Computed values

Ru self-diffusion along the coincidence interface of Ru(0001) with two sheets of graphene, matched at 13:16 surface cells, rotated by 13.9°, graphene strained by -1% and -1%
functional: rev-vdW-DF2
remark: the same calculation in r2SCAN missed its lab check; an idealized interface
SIA formation energy of Ru: 3.67 eV